Relaxed structures from a DFT study of interstitial Mn in SiC (P63mc)

They can include metastable forms and reference structures, such as a clean host or a free molecule. Learned potentials proposed many of the starting structures, and made any amorphous part.

A periodic cell (C48MnSi48, charge +4, net moment 3 μB), relaxed in DD-RSH-CAM with forces of up to 0.21 eV/Å left:
97
Lattice="0 0 10.0772 9.2335 5.3309 0 0 10.6619 0" pbc="T T T"
Si 0.001 5.342 0.005
Si 3.088 5.342 0.003
Si 6.163 5.347 0.007
Si 4.619 8.007 0.005
Si 6.162 10.679 0.003
Si 7.704 13.341 0.007
C 4.705 2.727 1.847
C 1.54 7.886 1.848
C 7.591 8.067 1.848
C 1.535 2.674 1.896
C 3.088 5.321 1.891
C 6.179 5.353 1.896
C 4.597 8.011 1.893
C 3.07 10.671 1.901
C 6.143 10.691 1.891
C 9.227 10.653 1.893
C 7.716 13.352 1.897
C 0.045 0.037 1.953
Si 3.235 1.881 2.39
Si 9.062 7.252 2.411
Si 1.566 9.566 2.415
Si 1.544 4.468 2.533
Si 4.641 4.482 2.524
Si 3.1 7.08 2.525
Si 6.116 7.121 2.527
Si 4.631 9.781 2.535
Si 7.672 9.822 2.525
Si 9.215 12.413 2.527
Si 6.192 12.455 2.524
Si 7.693 4.452 2.555
Mn 1.524 0.888 3.462
C 3.045 1.768 4.398
C 4.603 4.444 4.411
C 7.667 4.437 4.432
C 1.534 4.478 4.42
C 3.079 7.118 4.414
C 6.154 7.11 4.416
C 9.217 7.134 4.414
C 1.544 9.754 4.417
C 4.637 9.766 4.421
C 7.695 9.783 4.414
C 6.14 12.44 4.411
C 9.225 12.45 4.416
Si 4.638 2.688 5.053
Si 1.517 2.781 5.127
Si 3.077 5.347 5.052
Si 6.135 5.339 5.057
Si 9.141 5.286 5.127
Si 1.534 7.959 5.062
Si 4.616 7.99 5.053
Si 7.652 8.025 5.06
Si 3.157 10.599 5.127
Si 6.161 10.668 5.052
Si 9.219 10.679 5.053
Si 7.682 13.321 5.056
C 4.61 2.671 6.923
C 3.083 5.341 6.928
C 6.155 5.343 6.932
C 1.538 8.004 6.934
C 4.615 8 6.929
C 7.693 8.005 6.933
C 6.158 10.675 6.928
C 9.227 10.672 6.929
C 7.697 13.335 6.932
C 1.536 2.681 6.963
C 9.231 5.339 6.963
C 3.082 10.666 6.963
Si 1.536 0.897 7.574
Si 3.084 3.572 7.574
Si 6.162 3.567 7.559
Si 1.535 6.212 7.559
Si 4.614 6.226 7.574
Si 7.68 6.231 7.582
Si 3.077 8.874 7.578
Si 6.139 8.9 7.558
Si 9.215 8.904 7.578
Si 4.627 11.562 7.574
Si 7.69 11.56 7.574
Si 9.228 14.212 7.582
C 6.176 3.576 9.441
C 1.541 6.206 9.439
C 6.137 8.908 9.439
C 1.549 0.905 9.459
C 3.087 3.564 9.459
C 4.622 6.23 9.461
C 7.703 6.237 9.476
C 0.011 8.898 9.476
C 3.075 8.889 9.464
C 9.226 8.896 9.463
C 4.621 11.568 9.46
C 7.697 11.564 9.461
Si 4.652 2.695 10.036
Si 1.546 7.97 10.041
Si 7.667 8.03 10.04
Si 0.023 0.023 10.069
Si 1.545 2.685 10.058
Si 3.087 10.673 10.06

A periodic cell (C48MnSi48, charge +3, net moment 4 μB), relaxed in DD-RSH-CAM with forces of up to 0.13 eV/Å left:
97
Lattice="0 0 10.0772 9.2335 5.3309 0 0 10.6619 0" pbc="T T T"
C 4.711 2.72 1.84
C 1.535 7.892 1.84
C 7.602 8.045 1.841
C 1.537 2.639 1.917
C 3.078 5.309 1.889
C 6.161 5.346 1.885
C 9.219 5.322 1.873
C 4.592 7.999 1.887
C 9.224 10.638 1.887
C 3.055 10.674 1.914
C 6.137 10.673 1.889
C 7.71 13.324 1.885
Si 3.248 1.874 2.396
Si 9.062 7.173 2.376
Si 1.511 9.594 2.376
Si 7.673 4.43 2.519
Si 1.534 4.45 2.536
Si 4.634 4.473 2.52
Si 3.087 7.076 2.517
Si 6.115 7.11 2.517
Si 4.622 9.765 2.535
Si 7.671 9.797 2.517
Si 6.19 12.438 2.52
Si 9.216 12.403 2.518
Mn 1.547 0.895 3.508
C 0.001 1.77 4.401
C 3.125 1.804 4.426
C 4.614 4.448 4.41
C 7.666 4.425 4.412
C 1.541 4.477 4.423
C -0.001 7.115 4.409
C 3.079 7.124 4.409
C 6.161 7.104 4.409
C 1.535 9.779 4.4
C 4.648 9.758 4.422
C 7.708 9.767 4.409
C 6.16 12.433 4.41
Si 6.14 5.335 5.048
Si 7.69 13.312 5.048
Si 4.657 2.689 5.062
Si 1.556 2.779 5.126
Si 3.089 5.345 5.051
Si 9.128 5.27 5.127
Si 1.534 7.959 5.055
Si 4.622 7.985 5.051
Si 7.659 8.011 5.054
Si 3.185 10.619 5.125
Si 6.174 10.664 5.051
Si 9.226 10.672 5.051
C 4.623 2.668 6.937
C 3.082 5.332 6.929
C 6.154 5.334 6.925
C 1.54 8.002 6.925
C 4.616 7.993 6.928
C 7.7 7.994 6.925
C 6.159 10.664 6.929
C 9.231 10.662 6.929
C 7.697 13.324 6.925
C 1.541 2.672 6.959
C 9.226 5.326 6.958
C 3.085 10.66 6.959
Si 3.093 3.563 7.574
Si 6.169 3.561 7.555
Si 1.54 6.207 7.552
Si 4.618 6.219 7.565
Si 7.677 6.223 7.568
Si 3.083 8.872 7.571
Si 6.147 8.891 7.552
Si 9.226 8.895 7.571
Si 1.539 11.549 7.561
Si 4.633 11.557 7.573
Si 7.695 11.55 7.565
Si 9.228 14.197 7.569
C 1.532 0.883 9.447
C 6.176 3.565 9.439
C 1.538 6.199 9.437
C 6.138 8.894 9.437
C 3.081 3.549 9.466
C 4.613 6.218 9.457
C 7.687 6.226 9.453
C 0.002 8.875 9.453
C 3.072 8.882 9.463
C 9.229 8.88 9.463
C 7.693 11.547 9.457
C 4.615 11.555 9.465
Si 4.647 2.682 10.031
Si 9.221 5.323 10.039
Si 1.536 7.962 10.028
Si 7.663 8.01 10.028
Si 1.537 2.654 10.051
Si 3.077 5.328 10.074
Si 6.151 5.334 10.07
Si 4.612 7.994 10.071
Si 3.068 10.665 10.051
Si 6.153 10.663 10.073
Si 9.229 10.658 10.072
Si 7.696 13.321 10.07

A periodic cell (C48MnSi48, charge +2, net moment 5 μB), relaxed in DD-RSH-CAM with forces of up to 0.18 eV/Å left:
97
Lattice="0 0 10.0772 9.2335 5.3309 0 0 10.6619 0" pbc="T T T"
Si 0.004 5.322 -0.001
Si 3.089 5.322 0
Si 6.164 5.328 0
Si 4.62 7.988 -0.001
Si 6.163 10.66 0
Si 7.706 13.319 0
C 1.546 7.894 1.847
C 7.619 8.037 1.847
C 4.706 13.368 1.846
C 1.546 2.658 1.887
C -0.001 5.308 1.891
C 3.092 5.308 1.891
C 6.172 5.338 1.891
C 4.606 7.99 1.891
C 0.006 10.654 1.887
C 3.084 10.655 1.887
C 6.153 10.669 1.891
C 7.719 13.321 1.891
Si 9.096 7.182 2.4
Si 1.544 9.601 2.4
Si 3.227 12.514 2.399
Si 1.545 4.445 2.526
Si 4.641 4.459 2.523
Si 3.095 7.072 2.523
Si 6.131 7.104 2.523
Si 4.63 9.761 2.525
Si 7.681 9.79 2.523
Si 6.192 12.435 2.523
Si 9.228 12.402 2.523
Si 7.692 15.091 2.526
Mn 1.546 11.543 3.562
C 4.624 4.439 4.414
C 1.546 4.469 4.42
C 0.004 7.098 4.414
C 3.088 7.099 4.414
C 6.159 7.099 4.414
C 9.188 7.13 4.433
C 1.545 9.707 4.433
C 4.652 9.749 4.42
C 7.701 9.77 4.414
C 6.166 12.43 4.414
C 3.137 12.462 4.433
C 7.672 15.08 4.42
Si 3.098 5.333 5.047
Si 6.149 5.329 5.048
Si 4.627 7.974 5.047
Si 6.177 10.66 5.047
Si 9.229 10.664 5.047
Si 7.7 13.305 5.048
Si 1.547 2.771 5.124
Si 1.546 7.946 5.06
Si 7.665 8.011 5.06
Si 3.183 10.599 5.124
Si 4.662 13.342 5.06
Si 9.144 15.93 5.124
C 0.004 5.322 6.929
C 3.09 5.322 6.929
C 6.163 5.329 6.93
C 1.547 7.981 6.939
C 4.621 7.987 6.929
C 7.695 7.994 6.939
C 6.164 10.659 6.929
C 4.632 13.324 6.939
C 7.706 13.318 6.929
C 1.547 2.668 6.962
C -0.001 10.65 6.962
C 3.093 10.65 6.962
Si 3.1 3.557 7.573
Si 1.548 6.198 7.558
Si 4.625 6.213 7.565
Si 7.688 6.22 7.573
Si 0.007 8.861 7.573
Si 3.088 8.861 7.573
Si 6.151 8.886 7.558
Si 9.228 8.888 7.573
Si 1.547 11.544 7.564
Si 7.703 11.543 7.565
Si 4.641 11.551 7.573
Si 6.177 14.216 7.558
C 1.548 6.191 9.444
C 6.145 8.89 9.444
C 6.184 14.221 9.444
C 0.001 3.548 9.46
C 3.095 3.548 9.46
C 4.626 6.213 9.459
C 7.7 6.22 9.461
C 0.013 8.872 9.461
C 3.083 8.872 9.46
C 1.548 11.544 9.451
C 7.704 11.544 9.459
C 4.63 11.551 9.46
Si 1.547 7.958 10.038
Si 7.675 8.006 10.038
Si 4.652 13.337 10.038
Si 1.547 2.66 10.055
Si 0.007 10.654 10.054
Si 3.087 10.655 10.055
